DFT results

the gas-phase dissociative ionization e⁻ + 4-ClC6H4NH2 → C6H5ClN (SMILES [NH]c1ccc(Cl)cc1) + H⁺ + 2 e⁻, parent molecule: 4-chloroaniline by PBE0-D3(BJ)//ωB97X-D3(BJ) → thermodynamic threshold energy at 0 K 17.39 eV
Ni/Si-terminated NiSi(010) with one Ni atom 0.1 Å below the surface replaced by W, lattice parameters b < a < c by rev-vdW-DF2 → Δz of W from the topmost clean-surface atoms (positive outward) 0.24 Å, off-site displacement of W 0.49 Å, distance between W and the closest Si atom 2.40 Å, distance between W and the closest Ni atom 2.70 Å, AIM atomic charge q_W 0.12 e, maximum host-atom displacement 0.31 Å
GaAs(110), with one OH on each top Ga and one H on each top As, etch step *Ga + *OH + HF(g) → *Ga-F + H2O(g) (HF turning OH into H2O), 1.35 nm² surface cell by r2SCAN+rVV10 (remark: the surface is metastable, as it has a lower form) → interatomic Ga-F distance in the activated complex (bond made by the reaction) 2.52 Å, interatomic O-H distance in the activated complex (bond made by the reaction) 1.07 Å, fluorine-hydrogen distance in the transition-state geometry, for the bond that breaks 1.33 Å, oxygen-gallium distance in the transition-state geometry, for the bond that breaks 1.93 Å, lower bound on the magnitude of the transition-state imaginary frequency 165 1/cm
the gas-phase dissociative electron attachment e⁻ + AsH2(NH2) → AsH2⁻ + NH2 by B2GP-PLYP-D3(BJ)//ωB97X-D3(BJ) (remark: not checked against measurements) → thermodynamic threshold energy at 0 K 1.53 eV
clean molybdenum (110) surface, reaction pyridine → C5H4N* + H* (by C-H scission), 1.12 nm² supercell by r2SCAN+rVV10 → C–H separation at the saddle point for the bond that breaks 1.66 Å, lower bound on the imaginary frequency of the transition state 1086 1/cm, ΔZPE‡ relative to the separated reactants -0.25 eV
Al3Ni in Pnma, antisite Ni on the Al sublattice (Ni_Al), site symmetry .m., mult. 4 by PBEsol + dilute-defect thermodynamics (remark: not checked against measurements) → E_f^eff (300 °C, stoichiometric) 1.44 eV, E_f^eff (300 °C, 0.2 at.% excess Al) 2.85 eV, E_f^eff (300 °C, 0.2 at.% excess Ni) 0.39 eV
amorphous WO3 with 4.1 OH per nm² (a model of tungsten's native oxide), reaction [C4H9S]* + MoCl5 → Cl* + [C4H9S]MoCl4 at a full inhibitor layer of butanethiol (bound by BuSH + OH* → C4H9S* + H2O; 4.1 per nm²), less one molecule per cell,, 1.46 nm² cell by optB88-vdW//r2SCAN+rVV10 (remark: not checked against measurements; from a constrained structure, not a true saddle; one patch of a glass that a learned potential made) → saddle-point energy relative to the isolated reactants -0.12 eV, energy barrier with respect to the adsorbed state 1.44 eV
amorphous InGaZnO4 of low density (5.24 g/cm³), O atom (bonded to 2 In, 1 Ga and 1 Zn; 2.40 Å from the defect) at an O vacancy holding one H (charge +1; as H on metal; the missing O was bonded to 2 In, 1 Ga and 1 Zn; nearest metals Ga at 1.8 Å, Zn at 2.0 Å, In at 2.5 Å, In at 3.1 Å and In at 3.7 Å) by r2SCAN (remark: not checked against measurements; a learned potential made the glass; without the cell's charged background, about 0.2 eV higher per unit of positive charge; with the core hole its sign may differ) → initial-state ΔBE(O 1s) vs. the O mean in the defect-free film 0.73 eV, O 1s binding energy shift in the initial-state approximation, relative to the same atom without the defect 0.47 eV
Si, Sn-S pair (Sn_Si–S_Si), spin state with total moment 1 μB for defect charge +1 and 0 μB for defect charge 0 by HISS (remark: such values missed their lab check) → ΔE_rel at q = +1, initial geometry q = 0 0.02 eV, Huang–Rhys factor for lattice relaxation after the charge-state change 0 → +1, evaluated in charge state +1 0.51, energy of the effective phonon mode at charge +1, 1D configuration coordinate for the +1/0 transition 34 meV, ΔE_rel at q = 0, initial geometry q = +1 0.02 eV, Huang–Rhys factor for lattice relaxation after the charge-state change +1 → 0, evaluated in charge state 0 0.49, energy of the effective phonon mode at charge 0, 1D configuration coordinate for the +1/0 transition 33 meV
ZnTe, Al interstitial (Al_i) by G₀W₀@r2SCAN + r2SCAN+rVV10 relaxation energies (remark: a lower state may be missing; the guest may have taken a host atom's site; spin-orbit coupling matters here, and is left out; not converged with the cell's size; not checked against measurements) → charge-state transition level (2+/+) referenced to the VBM 0.73 eV
SiO2 on the polar faces of 4H-SiC (model 2), C atom (bonded to 3 Si at 1.99 to 2.00 Å; 0.0 Å from the defect's centre; 0.4 Å into the amorphous SiO2 from the interface at the Si face (0001) of 4H-SiC) at a C dangling bond (backed by three Si, a C adatom over a second-layer C) (charge 0; spin moment 1 μB; 0.4 Å into the amorphous SiO2 from the interface at the Si face (0001) of 4H-SiC) in a stack by r2SCAN ΔSCF on HSE06 geometries (remark: atoms' shifts narrowly missed their lab check; one small model of the interface; the mean of any spin-split line) → ΔE_B(C 1s) relative to the same atom in the defect-free system 0.06 eV
polar orthorhombic (Pca21) HfO2 with Zr on 25% of the cation sites, with the dopants filling adjacent cation planes in turn, normal to the polar phase's c axis, stress-free, Hf24Zr8O64 cell, uniform polarization reversal with oxygen crossing the cation planes, through Pbcm by r2SCAN+rVV10 → transition-state volume per cation 32.44 Å³, calculated bandgap energy (at the transition state) 4.78 eV